First-principles data

[transition-state theory on RPBE//r2SCAN+rVV10] F-terminated Si(100)-(2×1), one F per dimer atom, etch step (*Si)GeF3 + HF(g) → *SiH + GeF4(g) (HF breaking the last Ge-Si back bond; once the site has reacted with 2 F2; Ge in place of the reacting Si atom), surface unit cell of 1.18 nm² (remark: r2SCAN+rVV10 missed its lab check on barriers): log10 of the rate in s⁻¹ at which a free site reacts over the barrier with the gas at 1 Torr, 25 °C = -30.2, log10 of the rate in s⁻¹ at which a free site reacts over the barrier with the gas at 1 Torr, 250 °C = -16.1, log10 of the rate in s⁻¹ at which a free site reacts over the barrier with the gas at 1 Torr, 600 °C = -8.4